Calculated properties

Task: estimate the HSEsol result for Si₂GeSn (space group P3m1) (remark: doubtful: the step to a band edge, which was taken from another method's bands, may not hold here).
Answer: theoretical band gap 0.0 eV